Calculated properties

Q: What does the free ion's multiplets give for orthorhombic Ce3Pt2Sn3 (Cmcm)?
A: The free f ion's effective moment at 300 K is 2.6 μB.

Q: What does DFT-r2SCAN give for tetragonal Be4Cr3O13 (P-4)?
A: The volume is 16.1 Å³ per atom.